Calculated properties

Formula; Symmetry; Theory; Result
Ni21Si2B6; Fm-3m; r2SCAN meta-GGA; "d_NN(Ni–B) 2.05 Å; d_NN(Ni–Si) 2.31 Å; first-neighbor distance r(Ni–Ni) 2.37 Å"
Cs2Gd2Se3S; P3m1; r2SCAN+rVV10; "d_NN(Gd–S) 2.82 Å; d_NN(Gd–Se) 2.90 Å; d_NN(Cs–S) 3.50 Å; d_NN(Cs–Se) 3.55 Å"
intermetallic SrInSn4; Immm; r2SCAN meta-GGA; "first-neighbor distance r(Sn–Sn) 2.96 Å; d_NN(In–Sn) 3.26 Å; d_NN(Sr–In) 3.59 Å"
MnPt15Zn4; P4/mmm; r2SCAN meta-GGA; "d_NN(Pt–Zn) 2.74 Å; first-neighbor distance r(Pt–Pt) 2.75 Å; d_NN(Mn–Pt) 2.76 Å"
intermetallic Na10SrSn12; I-43m; r2SCAN meta-GGA; "first-neighbor distance r(Sn–Sn) 2.92 Å; d_NN(Na–Sn) 3.22 Å; d_NN(Sr–Sn) 3.47 Å"
monoclinic Na4P4O12·4H2O; -; r2SCAN meta-GGA; "d_NN(H–O) 0.97 Å; d_NN(P–O) 1.48 Å; d_NN(Na–O) 2.29 Å"
Na2ZnGeBr6; R3; r2SCAN+rVV10; "d_NN(Zn–Br) 2.33 Å; d_NN(Ge–Br) 2.55 Å; d_NN(Na–Br) 2.90 Å"
bismuth technetium oxide (Bi6TcO12); P-1; r2SCAN meta-GGA; "d_NN(Tc–O) 1.82 Å; d_NN(Bi–O) 2.13 Å"
manganese germanide (Mn3Ge); Pm-3n; r2SCAN meta-GGA; "first-neighbor distance r(Mn–Mn) 2.41 Å; d_NN(Mn–Ge) 2.70 Å"
lanthanum iridium palladium germanide (La2IrPd3Ge4); P-4m2; r2SCAN meta-GGA; "d_NN(Ir–Ge) 2.52 Å; d_NN(Pd–Ge) 2.52 Å; d_NN(La–Pd) 3.29 Å"
palladium vanadium oxide (Pd2VO6); P42/mnm; r2SCAN meta-GGA; "d_NN(V–O) 1.89 Å; d_NN(Pd–O) 1.99 Å"
manganese carbide (Mn2C); Pbcn; r2SCAN meta-GGA; d_NN(Mn–C) 1.98 Å
intermetallic CaRu2Al10; Cmcm; r2SCAN meta-GGA; "d_NN(Ru–Al) 2.56 Å; first-neighbor distance r(Al–Al) 2.60 Å; d_NN(Ca–Al) 3.16 Å"
intermetallic NbPt12Zn3; P4/mmm; r2SCAN meta-GGA; "d_NN(Pt–Zn) 2.72 Å; first-neighbor distance r(Pt–Pt) 2.75 Å; d_NN(Nb–Pt) 2.77 Å"
potassium silver bismuth fluoride (K2AgBiF6); P21/c; r2SCAN meta-GGA; "d_NN(Bi–F) 2.26 Å; d_NN(Ag–F) 2.43 Å; d_NN(K–F) 2.64 Å"
intermetallic FeAu5; P-62m; r2SCAN meta-GGA; "first-neighbor distance r(Au–Au) 2.78 Å; d_NN(Fe–Au) 2.84 Å"
intermetallic Ba8Mg2In; Immm; r2SCAN meta-GGA; "d_NN(Ba–Mg) 3.74 Å; first-neighbor distance r(Ba–Ba) 3.80 Å; d_NN(Ba–In) 3.91 Å"
gadolinium vanadium oxide (GdVO3); Pc; r2SCAN+U; "d_NN(V–O) 1.90 Å; d_NN(Gd–O) 2.32 Å"
RbK2AlF6; P21/c; r2SCAN meta-GGA; "d_NN(Al–F) 1.82 Å; d_NN(K–F) 2.62 Å; d_NN(Rb–F) 2.67 Å"
intermetallic Zr6Co2Pd; Immm; r2SCAN meta-GGA; "d_NN(Zr–Co) 2.51 Å; d_NN(Zr–Pd) 2.78 Å"
intermetallic SrPdZn11; C2/m; r2SCAN meta-GGA; "d_NN(Pd–Zn) 2.55 Å; first-neighbor distance r(Zn–Zn) 2.55 Å; d_NN(Sr–Zn) 3.22 Å"
intermetallic La6Ir3Ag; P21/m; r2SCAN meta-GGA; "d_NN(La–Ir) 2.82 Å; d_NN(La–Ag) 3.28 Å"
hafnium titanium palladium nitride (HfTi2PdN); P4/mmm; r2SCAN meta-GGA; "d_NN(Ti–N) 2.05 Å; d_NN(Hf–N) 2.18 Å; d_NN(Hf–Pd) 2.90 Å"
cesium protactinium plutonium selenide (Cs3PaPu3Se8); R-3m; r2SCAN+rVV10; "d_NN(Pa–Se) 2.87 Å; d_NN(Pu–Se) 2.92 Å; d_NN(Cs–Se) 3.60 Å"